DFT results

- rhombohedral rubidium silver oxide Rb11Ag3O5 (R3m): r²SCAN+rVV10 polarised reflectance contrast ΔR at 633 nm 11 points
- hexagonal Ac-Cd-In compound AcCdIn (P63mc): r²SCAN+rVV10 total magnetic moment per atom 0.00 μB/atom
- trigonal ZnMg5Sb2As2 (P3m1), temperature: 300, bands: hse06, carriers: electrons, doping: 19: r²SCAN's bands fitted to HSE06's (with spin-orbit coupling) HSE06 band gap of the underlying bands, including spin–orbit coupling 0.43 eV
- orthorhombic Rh4TiSc3AsTe3 (I222): r²SCAN+rVV10 crystallographic density Dx 7.48 g/cc, signed distance to the hull of all other phases (positive above) 42 meV per atom, E_coh 5.38 eV per atom
- calcium metaborate(II): HSE06 theoretical smallest direct band-gap energy Eg,dir 7.92 eV
- cubic Ta-Nb-Re compound TaNbRe2(211) surface (Fm-3m): r2SCAN work function Φ 4.06 eV
- tetragonal copper magnesium aluminum selenide CuMg2AlSe4 (I-42m): a model fitted to full electron-phonon transport (PBEsol, on bands fitted to HSE06's) optimal orientation-averaged n-type S²σ from a model fitted to full e-ph matrix elements 5.2 μW/(cm K²)
- hexagonal scandium zirconium nitride ScZrN (P-6m2): r²SCAN+rVV10 intermediate-to-maximum principal plasma frequency ratio 1, solar absorptivity of a planar surface 47 %, daylight transmittance at a film thickness of 10 nm 28 %, localised surface plasmon Q factor (−ε1/ε2) for 633 nm light 0.00, R(633 nm) 50 %, polarised reflectance contrast ΔR at 633 nm 9 points